Simulation summary

DFT-r2SCAN run on tetragonal Pd2RuSc3 in #123 finished: DOS within ~0.4 eV of E_F = 0.473 states/eV per atom